Simulation summary

When a tin monovacancy (V_Sn) in β-SnB4O7 (in the growth that favours it most) is calculated with r2SCAN with HSE06 band edges (remark: further charges may be stable), the formation energy with Fermi level in mid gap is -0.07 eV.
When a neutral copper monovacancy (V_Cu) in HgCu2SiSe4 in Pmn21 (Cu-rich) is calculated with r2SCAN, the unrelaxed formation energy is 0.31 eV.
When europium substituting for silver (Eu_Ag) in MgAg2SiTe4 in I-42m (in the growth that favours it most) is calculated with r2SCAN+rVV10 with HSE06 band edges (remark: further charges may be stable), the formation energy with Fermi level in mid gap is 1.87 eV.
We ran r2SCAN+rVV10 on MnBi2Te4(0001) surface in R-3m (Te-terminated, with Bi beneath) and found that its outer atoms move out from slab middle (Te) is -0.02 Å.
We ran r2SCAN on strontium substituting for hafnium paired with an interstitial fluorine atom (Sr_Hf–F_i) in monoclinic HfO2 (remark: Sr_Hf–F_i(0) can rearrange into a lower defect; the host may rearrange around Sr_Hf–F_i(0); Sr_Hf–F_i can rearrange into a lower defect; the host may rearrange around Sr_Hf(0); the host may rearrange around F_i(0); F_i can rearrange into a lower defect) and found that its binding energy (positive if they attract) (Sr_Hf(0) + F_i(0) → Sr_Hf–F_i(0)) is 1.85 eV.
When the (001) surface of Rh2S3 in Pbcn (ending in half a plane of S over S and Rh) is calculated with r2SCAN, the work function is 5.69 eV.
We ran r2SCAN on germanium substituting for zirconium paired with an oxygen self-interstitial (Ge_Zr–O_i) in monoclinic ZrO2 in P21/c and found that its metastable transition level above valence band (0/-1) is 2.17 eV, its metastable transition level above valence band (-1/-2) is 1.18 eV, its metastable transition level above valence band (-2/-3) is 3.77 eV and its metastable transition level above valence band (-3/-4) is 2.83 eV.
When TcP3(201) surface in Pnma (P-terminated, with P, P and P beneath) is calculated with r2SCAN, the surface energy is 1.63 J/m².